compound	method	remark	hop frequency per pathway on the terrace at 25 °C [s⁻¹]	hop frequency per pathway on the terrace at 100 °C [s⁻¹]	hop frequency per pathway on the terrace at 250 °C [s⁻¹]	hop frequency per pathway on the terrace at 400 °C [s⁻¹]
a single Rh adatom at a B step (with a triangular microfacet), with Mg in every second site of its edge, of Rh(111)	transition-state theory on r2SCAN+rVV10 with PBEsol's prefactor	this method missed its lab check on barriers; the adatom is metastable, as it's lower once it enters or rearranges the surface; the slab's magnetism may be an artefact; the added element's arrangement is assumed	3.9e+08	2.2e+09	1.6e+10	4.7e+10
single Al adatom at a type-A step edge (square microfacet) of Ru(0001)	transition-state theory on PBEsol	the same calculation in r2SCAN+rVV10 missed its lab check on barriers	2.1e+09	9.5e+09	5.3e+10	1.4e+11